Simulation summary

| formula | symmetry | system | theory | result |
|---|---|---|---|---|
| hexagonal GaN | - | In–Al defect pair (In_Ga–Al_Ga) | DFT-r2SCAN | binding energy Eb (Al_Ga^{×} + In_Ga^{×} → (Al_Ga–In_Ga)^{×}, > 0 is attractive) 0.03 eV |
| (010) Sr3BiP surface | Pnma, no. 62 | half a plane of SrBi termination above Sr | r2SCAN+rVV10 | outward relaxation of surface Sr atoms relative to the slab center 0.01 Å; outward relaxation of surface Bi atoms relative to the slab center -0.25 Å |
| Cd0.886Zn0.114Te | F-43m, no. 216 | randomly mixed alloy | r2SCAN+rVV10 | cell volume per atom 33.8 Å^3/atom |
| rock-salt YSe | Fm-3m | neutral Y vacancy, Y-rich | DFT-r2SCAN | energy of formation with atoms fixed at their unrelaxed positions 0.58 eV |